Calculated properties

* GaAlB2As4 in No. 38: WC (remark: doubtful: it includes the strain energy of another functional's geometry) formation energy from the elements 0.0 eV atom⁻¹
* MoAu2 in No. 227: WC formation energy from the elements 0.7 eV atom⁻¹
* Ba2SrGa2 in No. 164: MACE-MPA-0 (machine-learned potential) formation energy from the elements -0.3 eV atom⁻¹
* Zr2RhHg in P4/mmm: RPA@PBEsol (remark: doubtful: it includes the strain energy of another functional's geometry) formation energy from the elements -0.5 eV atom⁻¹
* Ag2ZnSiS2TeSe in No. 1: DFT-r2SCAN formation energy from the elements -0.4 eV atom⁻¹
* LaPt4Pd in No. 187: optB88-vdW formation energy from the elements -0.7 eV atom⁻¹
* Pb2MgSSe2 in Imm2: DFT (LDA) (remark: doubtful: it includes the strain energy of another functional's geometry) formation energy from the elements -0.8 eV atom⁻¹
* Ta4Ru3 in No. 191: MS-PBEl formation energy from the elements -0.2 eV atom⁻¹
* Li2GeO3 in No. 9: MACE-MPA-0+D3(BJ) (machine-learned potential) formation energy from the elements -2.2 eV atom⁻¹
* MgScTi in I4mm: DFT-PBEsol formation energy from the elements 0.0 eV atom⁻¹
* Al2Ga2P3As in No. 156: SevenNet-0 (machine-learned potential) formation energy from the elements -0.5 eV atom⁻¹
* CaHfIrAl in F-43m: DFT-PBEsol formation energy from the elements -0.5 eV atom⁻¹
* CuGaSe2 in P-4m2: DFT-r2SCAN formation energy from the elements -0.6 eV atom⁻¹ [expt.: CuGaSe2 (I-42d): formation enthalpy = -316.6 kJ/mol]
* Pd3Al in No. 194: DFT-HSE06 formation energy from the elements -0.8 eV atom⁻¹
* Ag3Y6Al2In in No. 71: PET-OMat-S (machine-learned potential) formation energy from the elements -0.4 eV atom⁻¹
* inverse perovskite Rb3AuO: DFT (LDA) formation energy from the elements -0.7 eV atom⁻¹